Simulation summary

Q: What does r²SCAN+rVV10 give for an O atom (bonded to O and Ga of the surface) of adsorbed atomic O on OH-terminated amorphous InGaZnO₄ (6.9 OH nm⁻²) (coverage 0.86 × 10¹⁴ cm⁻²) (remark: one small patch, and a learned potential made the glass; the surface is metastable, as it has a lower form; a bond of the surface opens)?
A: The O–O(surface) bond distance is 1.49 angstrom, the bond length between adsorbate O and surface Ga is 1.87 angstrom and the height h above the top non-H atom of the adsorbate-free slab is 0.3 angstrom.

Q: What does B2GP-PLYP-D3(BJ)//ωB97X-D3(BJ) give for the gas-phase ion-pair formation e⁻ + WCp2H → WCpH⁺ + Cp⁻ + e⁻ (remark: not checked against measurements)?
A: The thermochemical threshold Eth(0 K) is 10.15 eV.